crystal	case	method	remark	net Rh growth per cycle (400 °C) [atoms/nm²]
two-step (AB) thermal ALD of Rh on single-crystal Rh(211), A = Rh(CH2CHCH2)(CO)2, B = H2	doses: 10 Pa for 2 s then 100 Pa for 10 s, with 5 s purges	a mean-field microkinetic model on optB88-vdW//rev-vdW-DF2 (worse than guessing on published processes)	this model missed its lab check; every site acts as a step edge in the model; the precursor already loosens a ligand as it lands; the model has no sink for the precursor's carbon, so any that stays limits growth; unlimited, CVD-like growth from an endless supply of gas, with solid C favoured	33